formula & space group & case & functional & remark & result \\
\hline
wurtzite GaN & P63mc & Ca on Ga's site next to interstitial Li, charge 0, atom: Ca with 4 N at 2.22 to 2.24 Å, part of the defect & HSE06 ΔSCF on r²SCAN geometries & such values missed their lab check, which had only other elements & Ca 2p core-level shift with respect to Ca_Ga in the -1 charge state 0.42 eV \\
alpha-Al2O3 & R-3c & Ca on Al's site next to a vacancy of O, charge -1, atom: Ca with 5 O at 2.10 to 2.43 Å, part of the defect & HSE06 ΔSCF on r²SCAN geometries & such values missed their lab check, which had only other elements & Ca 2p core-level shift with respect to Ca_Al in the -1 charge state -0.01 eV \\